DFT results

Task: estimate the r²SCAN with HSE06 band edges result for B_i in calcite-type InBO3 (remark: further charges may be stable).
Answer: (+1/+3) defect level above the top of the valence band 2.58 eV and (+1/+3) defect level below the bottom of the conduction band 2.12 eV

Experiment gives Si (Fd-3m) a defect level below the conduction band of 0.3 eV (for S, double donor), a defect level below the conduction band of 0.32 eV (for S, substitutional double donor, first ionization (0/+)), a defect level below the conduction band of 0.37 eV (single crystal, for S, donor, singly ionized S center, infrared absorption) and a defect level below the conduction band of 0.109 eV (for S, donor, neutral S, optical).
Task: estimate the HSE06 hybrid DFT result for S_Si in diamond cubic Si in Fd-3m (remark: further charges may be stable).
Answer: (+1/+2) defect level above the top of the valence band 0.42 eV, (+1/+2) defect level below the bottom of the conduction band 0.72 eV, (0/+1) defect level above the top of the valence band 0.85 eV and (0/+1) defect level below the bottom of the conduction band 0.30 eV

Q: What does HSE06 hybrid DFT give for S_P in CaIr2P2 in P3221?
A: The (-1/+1) defect level above the top of the valence band is 0.58 eV and the (-1/+1) defect level below the bottom of the conduction band is 0.14 eV.

Task: estimate the HSE06 hybrid DFT result for Ca vacancy in CaY2ZrO6 in R3.
Answer: (+2/+3) defect level above the top of the valence band 0.93 eV

Task: estimate the r²SCAN with HSE06 band edges result for Si_N in Ba4TiN4 in P-1 (2i site at (0.08, 0.64, 0.14)).
Answer: (-1/0) defect level above the top of the valence band 0.85 eV and (-1/0) defect level below the bottom of the conduction band 0.82 eV

Q: What does DD-RSH-CAM give for V_S in Sb2SeS2 in R-3m (remark: further charges may be stable)?
A: The (0/+2) defect level above the top of the valence band is 0.72 eV and the (0/+2) defect level below the bottom of the conduction band is 0.04 eV.

Q: What does r²SCAN with HSE06 band edges give for interstitial H in Ca3Al2As4 in C2/c?
A: The (-1/+1) defect level above the top of the valence band is 0.36 eV and the (-1/+1) defect level below the bottom of the conduction band is 1.37 eV.

Q: What does HSE06 hybrid DFT give for Cr on Ge's site in Ca4GeP4 in P42/nmc (remark: further charges may be stable)?
A: The (0/+1) defect level above the top of the valence band is 0.07 eV and the (0/+1) defect level below the bottom of the conduction band is 0.73 eV.

Q: What does DD-RSH-CAM give for Li_Mg in Mg6TiO8 in Fm-3m (remark: further charges may be stable)?
A: The (0/+1) defect level above the top of the valence band is 1.49 eV and the (0/+1) defect level below the bottom of the conduction band is 6.26 eV.

Q: What does r²SCAN+rVV10 with HSE06 band edges give for Mn on In's site in Bi3InSn2Se8 in C2/m (remark: further charges may be stable)?
A: The (-1/0) defect level above the top of the valence band is 0.17 eV and the (-1/0) defect level below the bottom of the conduction band is 0.48 eV.

Q: What does DD-RSH-CAM give for Eu_Pt in Ta2Pt3Se8 in Pbam (2a site at (0, 0, 0))?
A: The (0/+1) defect level above the top of the valence band is 1.00 eV and the (0/+1) defect level below the bottom of the conduction band is 0.19 eV.

Q: What does DD-RSH-CAM give for Sn_As in beta-LiAsSe2?
A: The (-1/0) defect level above the top of the valence band is 0.82 eV and the (-1/0) defect level below the bottom of the conduction band is 0.57 eV.